Simulation summary

When a Si dangling bond (backed by two N and one O) with added O (charge 0; spin moment 1 μB; at the interface; nearest its centre are O at 0.8 Å, Si at 0.8 Å and N at 2.1 Å) in a stack of SiO2/Si3N4 interface is calculated with PBEsol on HSE06 geometries (remark: atoms' shifts narrowly missed their lab check; one small model of the interface; a lower structure may be missing), the defect-induced initial-state Si 2p core-level shift for one atom 0.8 Å from the defect center is -0.16 eV, the defect-induced initial-state N 1s core-level shift for one atom 2.1 Å from the defect center is 0.41 eV, the defect-induced initial-state O 1s core-level shift for one atom 2.1 Å from the defect center is -0.08 eV, the defect-induced initial-state N 1s core-level shift for one atom 2.2 Å from the defect center is -0.07 eV, the defect-induced initial-state Si 2p core-level shift for one atom 2.7 Å from the defect center is 0.10 eV and the defect-induced initial-state O 1s core-level shift for one atom 2.8 Å from the defect center is -0.17 eV. When a Si vacancy with added 3 H (charge 0; spin moment 1 μB; 3.3 Å into the Si from the interface; nearest its centre are H at 1.1 Å, H at 1.2 Å and H at 1.2 Å) in a stack of SiO2/Si(001) (model 3) is calculated with PBEsol on HSE06 geometries (remark: atoms' shifts narrowly missed their lab check; one small model of the interface), the defect-induced initial-state Si 2p core-level shift for one atom 2.5 Å from the defect center is -0.27 eV, the change in Si 2p binding energy on introducing the defect (initial-state model, single atom, lower in value of 2 kinds of site 2.6 Å from the defect centre) is -0.28 eV, the defect-induced Si 2p core-level binding energy shift (initial-state approximation, single atom at 2.6 Å from the defect centre, higher-valued of 2 groups there) is 0.07 eV, the defect-induced initial-state Si 2p core-level shift for one atom 2.7 Å from the defect center is -0.34 eV, the defect-induced initial-state Si 2p core-level shift for one atom 3.6 Å from the defect center is 0.01 eV and the defect-induced initial-state Si 2p core-level shift for one atom 3.8 Å from the defect center is 0.04 eV. When an O vacancy with added H (charge 0; spin moment 1 μB; 1.6 Å into the amorphous SiO2 from the interface at the Si face (0001) of 4H-SiC; nearest its centre are Si at 0.7 Å, O at 1.5 Å and O at 1.5 Å) in a stack of N-incorporated SiO2 on the polar surfaces of 4H-SiC is calculated with PBEsol on HSE06 geometries (remark: atoms' shifts narrowly missed their lab check; one small model of the interface; a lower structure may be missing), the defect-induced initial-state Si 2p core-level shift for one atom 4.7 Å from the defect center is 0.01 eV, the defect-induced initial-state O 1s core-level shift for one atom 4.9 Å from the defect center is 0.03 eV, the defect-induced initial-state C 1s core-level shift for one atom 4.9 Å from the defect center is 0.04 eV and the defect-induced initial-state O 1s core-level shift for one atom 5.2 Å from the defect center is 0.05 eV. We ran PBEsol on HSE06 geometries on C on Si's site with added H (charge 0; spin moment 1 μB; 3.1 Å into the Si0.75Ge0.25 from the Si0.75Ge0.25/SiO2 interface at the channel's upper face; nearest its centre are C at 0.6 Å, H at 0.6 Å and Si at 2.1 Å) in a stack of HfO2/SiO2 on Si0.75Ge0.25(001) pseudomorphically strained to Si (remark: atoms' shifts narrowly missed their lab check; one small model of the interface; the alloy is an ordered stand-in) and found that its defect-induced Si 2p XPS binding energy shift in the initial-state approximation, averaged over 3 atoms located 2.1 Å from the center of the defect is 0.44 eV, its defect-induced initial-state Si 2p core-level shift for one atom 2.8 Å from the defect center is -0.18 eV, its defect-induced initial-state Ge 2p core-level shift for one atom 3.6 Å from the defect center is 0.03 eV, its defect-induced Si 2p XPS binding energy shift in the initial-state approximation, averaged over 2 atoms located 3.7 Å from the center of the defect is 0.11 eV, its defect-induced initial-state Ge 2p core-level shift for one atom 3.7 Å from the defect center is 0.01 eV and its defect-induced initial-state Ge 2p core-level shift for one atom 3.8 Å from the defect center is 0.02 eV.